First-principles data

## bare GaN(10-10), surface Ga atom (bonded to 3 N, and to N of the adsorbate; 0.1 Å above the adsorbate-free surface's top heavy atom) beside the adsorbed product of the step SiMe3(NMe2) → SiMe3* + NMe2*, coverage 1.01 per nm²
r2SCAN+rVV10 results
remark: the product may have lower forms
length of the shortest gallium–nitrogen bond: 1.95 Å
maximum Ga–N bond length: 2.02 Å
interatomic distance of the Ga-N bond (substrate to adsorbate): 1.87 Å